DFT results

- Ag GB diffusion in fcc Rh (along the Σ7 (321)[-111] symmetric tilt GB): RPBE (remark: the same calculation in r2SCAN missed its lab check) energy of the substitutional Ag above the most stable state of Ag there 0.00 eV, energy of the pair of substitutional Ag and a vacancy on Rh sites above the most stable state of Ag there 0.40 eV